Computed values

When gold copper scandium oxide (AuCuSc2O4) (P-6m2) (pressure: 4 GPa) is calculated with r2SCANh, the theoretical band gap is 3.17 eV.